{"compound": "SrRu2As2", "space_group": "I4/mmm", "method": "PET-OMat-S (machine-learned potential)", "atomic volume [A^3/atom]": 20.2}
{"compound": "Ti2NbCo4Al5", "space_group": "Pm", "system": "under biaxial strain of -2.25% in the (100) plane", "method": "MACE-MPA-0 (machine-learned potential)", "strain-induced change in total energy [meV per atom]": 10.21, "⟨σ_∥⟩ (tension positive) [GPa]": -5.388}